monoclinic SrAl4O7 [C2/c], indium at the strontium position, on 1 of 4 sublattice sites
functional: DFT-PBEsol
M_tot per cell: 0.999 Bohr magnetons
largest on-site spin moment: 0.285 Bohr magnetons

monoclinic LiNO3 [C2/c], chlorine at the oxygen position, on 1 of 18 sublattice sites
functional: DFT (LDA)
M_tot per cell: 1 Bohr magnetons
largest on-site spin moment: 0.365 Bohr magnetons

ramsdellite TiO2 [Pnma], zinc at the titanium position, on 1 of 8 sublattice sites
functional: DFT-PBEsol
M_tot per cell: 1.956 Bohr magnetons
largest on-site spin moment: 0.393 Bohr magnetons

orthorhombic MgZnSiO4 [Pmc2_1], lithium at the magnesium position, on 1 of 4 sublattice sites
functional: DFT-PBEsol
M_tot per cell: 1 Bohr magnetons
largest on-site spin moment: 0.173 Bohr magnetons

monoclinic CdZn5Se3Te3 [Cm], antimony at the selenium position (site 2 of 3), on 1 of 9 sublattice sites
functional: DFT-PBEsol
remark: doubtful
M_tot per cell: 0.251 Bohr magnetons
largest on-site spin moment: 0.046 Bohr magnetons

KNiAu3C6N6 [P312], neutral C vacancy, 34-atom cell
functional: DFT-r2SCAN
M_tot per cell: 6 Bohr magnetons
largest on-site spin moment: 1.743 Bohr magnetons

trigonal CsScMnBr6 [P312], chlorine at the bromine position, Cl doping level: 5.56%
functional: PBEsol+SOC
M_tot per cell: 14.99 Bohr magnetons
largest on-site spin moment: 4.414 Bohr magnetons
maximum absolute site-resolved orbital moment m_orb: 0.012 Bohr magnetons

BeB2C2 [Pmmn], Hg substituting for B (site 3 of 3), 1 in 16
functional: TASK
remark: doubtful: the moment doesn't fit the electron count, so bands are partly filled on this k-mesh
M_tot per cell: 1.123 Bohr magnetons
largest on-site spin moment: 0.183 Bohr magnetons